Simulation summary

HgO$_{3}$V in No. 2, carriers: holes; HSE06 hybrid DFT; hole mass m$_{h}$ along the lowest-mass direction with the HSE06 hybrid functional 0.37 m0; HSE06 hole effective mass along the heaviest direction 25.16 m0; assured DOS mass m$_{d}$* for holes from HSE06 1.85 m0; hole Fermi surface complexity factor (HSE06) 3.2; assured valence-band Fermi surface complexity factor N$_{v}$*K* from HSE06 2.9; minimum same-k energy spacing between the topmost valence band and the next near the valence band maximum in HSE06 1.16 eV
Cl$_{2}$Fe$_{2}$O$_{5}$Sr$_{3}$ in No. 139, carriers: holes; HSE06 hybrid DFT (remark: without spin-orbit coupling); hole mass m$_{h}$ along the lowest-mass direction with the HSE06 hybrid functional 0.67 m0; assured DOS mass m$_{d}$* for holes from HSE06 2.71 m0; hole Fermi surface complexity factor (HSE06) 8.6; assured valence-band Fermi surface complexity factor N$_{v}$*K* from HSE06 4.5; minimum same-k energy spacing between the topmost valence band and the next near the valence band maximum in HSE06 0.00 eV
IrSeSi in No. 14, carriers: holes; HSE06 hybrid DFT; hole mass m$_{h}$ along the lowest-mass direction with the HSE06 hybrid functional 0.32 m0; HSE06 hole effective mass along the heaviest direction 1.81 m0; assured DOS mass m$_{d}$* for holes from HSE06 0.73 m0; hole Fermi surface complexity factor (HSE06) 1.8; assured valence-band Fermi surface complexity factor N$_{v}$*K* from HSE06 1.8; minimum same-k energy spacing between the topmost valence band and the next near the valence band maximum in HSE06 0.05 eV
CdS$_{3}$Se$_{3}$Zn$_{5}$ in No. 25, carriers: holes; HSE06 hybrid DFT; hole mass m$_{h}$ along the lowest-mass direction with the HSE06 hybrid functional 0.22 m0; HSE06 hole DOS mass 1.23 m0; assured DOS mass m$_{d}$* for holes from HSE06 1.23 m0; hole Fermi surface complexity factor (HSE06) 3.2; assured valence-band Fermi surface complexity factor N$_{v}$*K* from HSE06 3.2; minimum same-k energy spacing between the topmost valence band and the next near the valence band maximum in HSE06 0.30 eV
PbIn2O4 in Pnma, carriers: holes; HSE06 hybrid DFT; hole mass m$_{h}$ along the lowest-mass direction with the HSE06 hybrid functional 0.77 m0; HSE06 hole effective mass along the heaviest direction 3.20 m0; assured DOS mass m$_{d}$* for holes from HSE06 2.57 m0; hole Fermi surface complexity factor (HSE06) 2.7; assured valence-band Fermi surface complexity factor N$_{v}$*K* from HSE06 2.7; minimum same-k energy spacing between the topmost valence band and the next near the valence band maximum in HSE06 0.01 eV